Computed values

Compound & System & Method & Quadrupole coupling eQVzz/h of ⁷⁵As [MHz] & Net spin on the atom (in its Voronoi cell) [electrons] \\
\hline
GaAs (gallium arsenide) & W dopant on a Ga site (W_Ga), charge +1, spin 1, about Td symmetry, nucleus: As with 1 W at 2.46 Å and 3 Ga at 2.49 Å, 2.46 Å from the atom with the most spin, mean of 4 alike & DD-PBE0 on HSE06 geometries & -50.1 & 0.009 \\